DFT results

Os3HfB4 in P63/m; r2SCAN meta-GGA; formation energy: -0.4 eV/atom
La2BaO4 in Fd-3m; r2SCAN meta-GGA; formation energy: -3.4 eV/atom
Cu3PS4 (copper(I) tetrathiophosphate) in P-43m; r2SCAN meta-GGA; formation energy: -0.3 eV/atom
Ga4V2Hf in I4/mmm; r2SCAN meta-GGA; formation energy: -0.4 eV/atom
LiY3Br2 in P-3m1; r2SCAN meta-GGA; formation energy: -1.0 eV/atom
Au2PtTh in Pmmn; r2SCAN meta-GGA; formation energy: -0.8 eV/atom
Mo2As3 in C2/m; r2SCAN meta-GGA; formation energy: -0.3 eV/atom
Sc2SrSe4 in Pnma; r²SCAN+rVV10; formation energy: -2.1 eV/atom
MoTaN in P4/nmm; DFT (PBE); formation energy: -0.8 eV/atom
IrCu6Ga in Fm-3m; r2SCAN meta-GGA; formation energy: 0.0 eV/atom
ScAuSe2 in P63/mmc; r²SCAN+rVV10; formation energy: -1.2 eV/atom
HfTe2 (hafnium(IV) telluride) in P63mc; optB88-vdW; formation energy: -0.8 eV/atom
HfCs2S3 in Cmcm; HSE06 hybrid DFT; formation energy: -1.7 eV/atom
YHSe in P-6m2; r²SCAN+rVV10; formation energy: -1.7 eV/atom
Sn4Cu4La3 in Immm; r2SCAN meta-GGA; formation energy: -0.6 eV/atom
L10 HgPd; r2SCAN meta-GGA; formation energy: -0.2 eV/atom; vs experiment: formation enthalpy -11.3 kcal/mol